First-principles data

At the r2SCAN+rVV10 level, Cs2PbZnCl6 (Fm-3m) shows an energy offset between the first and second valence bands of 0.93 eV.
At the r²SCAN level, CoGdH3 (Cmcm, No. 63) shows an electron effective mass m* of 0.61 mₑ.
According to r2SCAN+U, NiCuLa4O8 (C2/m, No. 12) has a hull distance of 21 meV per atom and a density of 7.04 g/cm³.
According to r²SCAN, Al4NiCe (Cmcm, No. 63) has a Bader partial charge averaged over Ce sites of 1.16 e, a Bader partial charge averaged over Ni sites of -3.49 e and a Bader partial charge averaged over Al sites of 0.58 e.
According to r²SCAN, BeCaAsF (P4/nmm, No. 129) has an electron effective mass m* of 0.41 mₑ.
At the r2SCAN+rVV10 level, ErCaTlBr6 (P-31c, No. 163) shows an energy offset between the first and second valence bands of 0.39 eV.
At the r²SCAN level, BiSn3Au4Sr2 (P-4m2, No. 115) shows a spectral reflectance R(λ) at 450 nm of 49 %, a spectral reflectance R(λ) at 550 nm of 53 %, a spectral reflectance R(λ) at 633 nm of 54 % and a spectral reflectance R(λ) at 650 nm of 55 %.
At the r²SCAN level, CrMo2Ge (P42/mmc, No. 131) shows a number of electrons in occupied 4p states per Ge atom of 2.9 and a normalized first moment of the occupied Ge 4p projected density of states about EF of -4.32 eV.
At the r2SCAN+U shifted to the HSE06 gap level, Ca3Cr3P4O16 (P-1, No. 2) shows a static refractive index n(0) of 1.66, a high-frequency dielectric constant of 2.76, a RI at 589 nm of 1.68, a Δn (long-wavelength limit) of 0.017, a birefringence Δn at 589 nm of 0.017 and an Abbe number Vd of 61.
According to r²SCAN, Tl5Mg4Rb (P4/mmm, No. 123) has an avg. Bader vol. (Rb) of 28.2 Å^3, an avg. Bader vol. (Mg) of 9.2 Å^3 and an avg. Bader vol. (Tl) of 40.4 Å^3.
At the r2SCAN+rVV10 level, VFeTe2 (Pmna, No. 53) shows a number of electrons in occupied 5p states per Te atom of 4.4 and a normalized first moment of the occupied Te 5p projected density of states about EF of -3.33 eV.
According to r²SCAN, Sc5Mg4Hf (P4/mmm) has a width of the hyperbolic region of 0.00 eV and an average interband dielectric loss factor ε″ over the 800–2500 nm band of 35.